Computed values

PBEsol ΔSCF on HSE06 geometries gives a Ga atom (bonded to 3 N at 1.96 to 1.97 Å and 1 Ga at 2.85 Å; 1.9 Å from the defect's centre; 3.7 Å into the GaN from the interface) at an N vacancy (charge 0; spin moment 1 μB; 4.4 Å into the GaN from the interface) in a stack of SiO2 layer on the (1-100) surface of GaN (remark: atoms' shifts narrowly missed their lab check; one small model of the interface; the mean of any spin-split line) a core-level Ga 2p binding-energy shift (relative to the mean line inside the GaN without the defect) of -0.23 eV.

CCSD(T)//ωB97X-D3(BJ) gives the gas-phase ion-pair formation e⁻ + BPhCl2 → BPhCl⁺ + Cl⁻ + e⁻ (remark: not checked against measurements) a thermochemical threshold energy at 0 K of 8.07 eV.

HSE06 hybrid DFT gives the Y_{Ge}-Va_{O} associate in α-quartz GeO2 (charge 0, spin 1/2, about C1 symmetry, nucleus: O with 2 Ge at 1.74 to 1.76 Å, 3.36 Å from the atom with the most spin) (remark: this charge is never the stable one) an isotropic ¹⁷O hyperfine coupling a of -7.89 MHz, an axial ¹⁷O hyperfine coupling b (A∥ = a + 2b) of -2.34 MHz, a quadrupole coupling eQVzz/h of ¹⁷O of -7.51 MHz, a field-gradient asymmetry η of 0.52, a net spin on the atom (in its Voronoi cell) of 0.021 electrons and a net s spin on the atom (in its PAW sphere) of 0.001 electrons.

RPBE//rev-vdW-DF2 gives the reaction H2O* → OH* + H* on Ru(10-15) precovered with 5.9 C2H5 per nm² (1.35 nm² cell) (remark: the layer rearranges into a lower form than its reference; the layer has a lower arrangement that the search missed; the search may have missed a lower arrangement of the layer) a reverse activation barrier from the separately adsorbed products of 1.43 eV.

binary-encounter-Bethe (BEB) theory on G0W0 levels//ωB97X-D3(BJ) gives gaseous CuCl(N2) (name: chloro(dinitrogen)copper) (remark: not checked against measurements) a total electron-impact ionization cross section at 70 eV of 9.22 Å², a total electron-impact ionization cross section at 100 eV of 9.54 Å², a total electron-impact ionization cross section at 200 eV of 8.55 Å², a total electron-impact ionization cross section at 500 eV of 5.71 Å² and a total electron-impact ionization cross section at 1000 eV of 3.68 Å².

r2SCAN meta-GGA gives migration of the Co interstitial in MgO (path: the lowest for long-range travel, charge +1) (remark: a rival form or path lies close; not checked against measurements) a migration volume (positive if pressure raises the barrier) of 0.7 Å³.

PBEsol on rescaled r²SCAN geometries predicts that a free-standing 0.46 nm diameter [110] nanowire of Pt2Si [I4/mmm] (6 atoms per repeat, as Pt4Si2, 300 K, current along the wire) (remark: not checked against measurements; partly reconstructed from the ideal cut) has a ballistic conductance (Fermi level shifted by -0.2 eV) of 1.29 G₀, a ballistic conductance (Fermi level shifted by -0.1 eV) of 1.95 G₀, a ballistic conductance (Fermi level shifted by +0.1 eV) of 2.60 G₀ and a ballistic conductance (Fermi level shifted by +0.2 eV) of 3.00 G₀.

r²SCAN+rVV10 on r²SCAN geometries predicts that one impact of a neutral 25 eV Ar atom on bare W(110) plus 14.2 F/nm² (incident along the normal, aimed at a point 0.1 Å from the middle of the widest gap between the top atoms, on a line that passes 1.92 Å from F 1.6 Å above the top and 1.74 Å from F 1.2 Å above the top, slab at 0 K, at the moment of the greatest force on the projectile) (remark: not checked against measurements; one trajectory, not a mean) has a potential energy (relative to the slab at rest and the projectile far away) of 16.46 eV.

LC-ωPBE-D3(BJ)/SMD//B3LYP-D4 predicts that H3O⁺-assisted HF cleavage of the Si–O bond in SiF3–OPO(OH)2 (PSG cluster model) in aqueous solution (3 additional explicit water molecules, 1 M preassociated etchant, associative pathway) (remark: this method missed its lab check) has a Gibbs energy of the first intermediate relative to the separated reactants (adduct, 25 °C) of -29.7 kJ/mol.

CCSD(T) with measured sublimation enthalpies and rev-vdW-DF2's formation energy of the solid gives the reaction Ru(acac)2(CO)2(g) + AlH(CH3)2(g) → RuAl(s) + 2 CHCCCH(g) + 6 CO(g) + 17/2 H2(g) (acac: acetylacetonate) a reaction enthalpy at 298 K of 12.64 eV.

DD-PBE0 on HSE06 geometries gives Rh_{Si} in 3C-SiC (3C polytype, charge -1, spin 1, about Cs symmetry, nucleus: C with 3 Si at 1.84 to 1.87 Å and 1 Rh at 2.02 Å, 2.02 Å from the atom with the most spin, mean of 2 alike) (remark: the ground state is unsure) an isotropic ¹³C hyperfine coupling a of 1.19 MHz, an axial ¹³C hyperfine coupling b (A∥ = a + 2b) of 4.38 MHz and a net spin on the atom (in its Voronoi cell) of 0.112 electrons.

RPBE//rev-vdW-DF2 predicts that decomposition of Si2H6* to SiH3SiH2* + H* on Ru/Si-terminated RuSi(110) in the CsCl structure type, preloaded with 13.4 O/nm² (lateral cell area: 0.97 nm²) (remark: the surface itself rearranges; it may split as it lands; the layer has a lower arrangement that the search missed; the saddle has no imaginary mode on a rigid slab; may include a further rebuilding of the surface; DFT didn't follow the whole path; the reactant is unbound in this method, so this means little) has an activation barrier from the adsorbed reactant of 0.60 eV.

DD-r²SCAN gives Ir_{Zr} in monoclinic ZrO2 (total magnetic moment 2 μB for q = +1 and 1 μB for q = 0) (remark: the spin is unsure; the host also self-traps holes; such barriers missed their lab check, and real ones can be far lower) a Marcus capture barrier (hole capture at charge 0) of 0.41 eV.

transition-state theory on rev-vdW-DF2//r²SCAN+rVV10 gives the reaction Y-O-H* + ZnEt2 → Y-O-ZnEt* + C2H6 (next cycle's ligand exchange; following O-H* + YCp3 → O-Y(C5H5)2* + CpH and then O-Y(C5H5)2* + H2O → O-Y(C5H5)(OH)* + CpH and then O-Y(C5H5)(OH)* + H2O → O-Y(OH)2* + CpH; the grafted Y is bonded to three O and one OH of the surface) on α-cristobalite SiO2(101) surface with 4.9 single silanol groups/nm² (lateral cell size 1.63 nm²) (remark: r2SCAN+rVV10 missed its lab check on barriers; a surface group had already gained or lost an atom, unlike in the equation; the reference surface relaxed to a lower form; the starting fragment isn't quite the equation's) a log10 of the rate of crossing the barrier in s⁻¹ (from the gas at 1 Torr, per free site, 100 °C) of -4.7, a log10 of the rate of crossing the barrier in s⁻¹ (from the gas at 1 Torr, per free site, 200 °C) of -3.7, a log10 of the rate of crossing the barrier in s⁻¹ (from the gas at 1 Torr, per free site, 300 °C) of -2.9, a log10 of the rate of crossing the barrier in s⁻¹ (from the gas at 1 Torr, per free site, 400 °C) of -2.4, a log10 of the rate constant of crossing the barrier in s⁻¹ (from the adsorbed state, 100 °C) of -1.7 and a log10 of the rate constant of crossing the barrier in s⁻¹ (from the adsorbed state, 200 °C) of 1.5.

HSE06 on HSE06+D3(BJ) geometries predicts that an O atom (bonded to 1 Se at 1.72 Å and 1 Hf at 2.12 Å with an angle of 155°; 0.0 Å from the defect's centre; 0.3 Å into the amorphous HfO2 from the interface) at an O dangling bond (backed by one Hf) (charge +1; 0.3 Å into the amorphous HfO2 from the interface) in a stack of amorphous HfO2 on single-layer WSe2 (remark: one small model of the interface; includes a wider rearrangement of the stack; atoms move off their sites) has an intrinsic-atomic-orbital (IAO) charge of O (ground state) of -0.78 e.

PBEsol at r²SCAN's lattice gives S on As's site next to Sn on Ga's site in zinc-blende GaAs [F-43m] (charge 0, C3v symmetry, local vibrational mode: the only one, 2-fold degenerate) (remark: the structure may be metastable in r2SCAN) a harmonic wavenumber (64-site cell, one k-point) of 306 cm-1.

r2SCAN meta-GGA gives In on Hf's site near the interface of amorphous HfO2 on amorphous In3GaZn2O8 (5.6 Å into the amorphous HfO2 from interface 2, at a site bonded to 6 O) (remark: one site in one model; involves a charge at which the stack's own anions bond to each other; the same calculation in HSE06 missed its lab check) a transition level above valence band of amorphous In3GaZn2O8 (+1/-1) of 0.41 eV.

HSE06 on r²SCAN geometries predicts that a Zn atom (bonded to 4 O; 3.85 Å from the defect) at an O vacancy holding one H (charge +1; as H on metal; the missing O was bonded to 2 In and 1 Zn; nearest metals In at 2.0 Å, Zn at 2.1 Å, In at 2.1 Å, Zn at 2.9 Å and Ga at 3.6 Å) in amorphous 2:1:2 indium-gallium-zinc oxide (remark: such values missed their lab check; a learned potential made the glass) has a quadrupole coupling C_Q of ⁶⁷Zn of -19.2 MHz.

r²SCAN+rVV10 predicts that an adsorbed zinc cluster of 6 atoms on clean NiAl(110) (most stable isomer lying flat on the surface) has a shortest Zn-Zn distance within the cluster of 2.45 Å, a shortest distance to a surface Ni atom of 2.34 Å, a net Bader charge on the cluster of -0.25 e, a net Hirshfeld spin moment on the cluster of 0.0 μB and an adhesion energy against the free cluster frozen in this shape (positive if bound) of 8.82 eV.

transition-state theory on r²SCAN+rVV10 predicts that the reaction O-H* + O-Sn(NMe2)3* → (O)2Sn(NMe2)2* + HNMe2 (later ligand exchange; following O-H* + Sn(NMe2)4 → O-Sn(NMe2)3* + HNMe2; the grafted Sn is bonded to two O and one OH of the surface) on hydroxylated monoclinic-phase HfO2(001) at 7.6 bridging OH per nm² (lateral cell size 1.06 nm²) (remark: this method missed its lab check on barriers; the products lie above the transition state) has a log10 of the rate constant of crossing the barrier in s⁻¹ (100 °C) of 8.0, a log10 of the rate constant of crossing the barrier in s⁻¹ (200 °C) of 9.0, a log10 of the rate constant of crossing the barrier in s⁻¹ (300 °C) of 9.6 and a log10 of the rate constant of crossing the barrier in s⁻¹ (400 °C) of 10.1.

r²SCAN molecular dynamics predicts that the recoil ejection of GeCl from the surface of Ge(111) with a monolayer of Cl in on-top sites (one per top-layer Ge) (GeCl with 3 Ge-Ge bonds to the surface given 5.81 eV of translational energy straight out along the normal, its Ge starting 2.16 Å under the highest atom, single run in a 1.25 nm² cell at 0 K) has a magnetic moment within the GeCl's atomic spheres (at 16.56 fs) of 0.00 μB, a magnetic moment within the GeCl's atomic spheres (at 34.95 fs) of 0.00 μB, a magnetic moment within the GeCl's atomic spheres (at 56.76 fs) of 0.17 μB, a magnetic moment within the GeCl's atomic spheres (at 82.99 fs) of 0.09 μB, a magnetic moment within the GeCl's atomic spheres (at 114.25 fs) of 0.00 μB and a magnetic moment within the GeCl's atomic spheres (at 145.51 fs) of 0.00 μB.

r2SCAN meta-GGA predicts that Hf_Cu substitutional defect in amorphous Cu50Zr50 (averaged over the different sites) (remark: not checked against measurements; a learned potential made the glass) has a substitution energy (against bulk Hf and bulk Cu) of 1.32 eV.

RPBE on rescaled r²SCAN geometries predicts that C trapped at a vacancy of Ru in RuO2 [P42/mnm] (remark: not checked against measurements; run without spin, though r2SCAN would give the crystal moments) has a log10 of the vacancies per host atom needed to trap half of the C (100 °C) of -50.0, a log10 of the vacancies per host atom needed to trap half of the C (400 °C) of -27.8 and a log10 of the vacancies per host atom needed to trap half of the C (800 °C) of -17.6.

r²SCAN+rVV10 predicts that a bilayer of PtSSe (Se-Pt-S from the bottom) on PtSSe (S-Pt-Se from the bottom) in AbC CaB stacking (sites lettered from the bottom, anions in capitals) (remark: not checked against measurements) has an energy relative to AbC AbC stacking of 76.58 meV per unit cell and an interlayer spacing between the facing atomic planes of 3.844 Å.